Simulation summary

| formula | symmetry | case | theory | work function [eV] |
|---|---|---|---|---|
| (110) AlZnLa surface | No. 12 | 15.8-Å-thick slab | DFT (PBEsol) | 3.21 |